DFT results

Ru at the Σ13 (431) symmetric tilt boundary with a [-111] tilt axis in bcc molybdenum, substituted for Mo, areal solute concentration 0.99 atoms/nm²
functional: LAK + Landauer transport
remark: the same calculation in r2SCAN missed its lab check on pure metals' clean boundaries; may not be converged
RA_doped − RA_clean: -0.001 fΩ m²
area-specific resistance: 0.862 fΩ m²
mean electron reflection probability: 49.6 %
area-normalized Landauer conductance: 0.5750 ×10¹⁵ S/m²